| Compound | Case | Functional | Remark | Initial-state Ga 1s binding-energy shift (relative to its element's mean in the defect-free film) [eV] | Initial-state Ga 1s binding-energy shift (relative to the same atom without the defect) [eV] |
|---|---|---|---|---|---|
| a-InGaZnO4 at a low density of 5.24 g/cm³ | Ga atom (bonded to 4 O; 3.13 Å from the defect) at interstitial H (charge -1; as H on metal; nearest metals In at 1.7 Å, Ga at 3.1 Å, Ga at 3.5 Å, Zn at 3.7 Å and Ga at 3.7 Å) | r2SCAN meta-GGA | not checked against measurements; a learned potential made the glass; usually not the lowest form at this charge; without the cell's charged background, about 0.2 eV higher per unit of positive charge; with the core hole its sign may differ | 0.27 | 0.14 |
| Ga2O3 (amorphous) | Ga atom (bonded to 5 O; 2.77 Å from the defect) at interstitial H (charge +1; as a hydroxyl; nearest metals Ga at 2.3 Å, Ga at 2.4 Å, Ga at 2.4 Å, Ga at 2.8 Å and Ga at 3.0 Å) | r2SCAN meta-GGA | not checked against measurements; a learned potential made the glass; without the cell's charged background, about 0.2 eV higher per unit of positive charge; with the core hole its sign may differ | -0.12 | 0.16 |
| amorphous In-Ga-Zn oxide (In:Ga:Zn = 1:3:2) | Ga atom (bonded to 4 O; 2.38 Å from the defect) at an O vacancy (charge +2; the missing O was bonded to 2 In and 1 Ga; nearest metals Ga at 2.0 Å, Ga at 2.4 Å, In at 2.4 Å, In at 3.0 Å and Ga at 3.0 Å) | r2SCAN meta-GGA | not checked against measurements; a learned potential made the glass; includes a lasting rearrangement of the glass; without the cell's charged background, about 0.2 eV higher per unit of positive charge; with the core hole its sign may differ | -0.10 | -0.03 |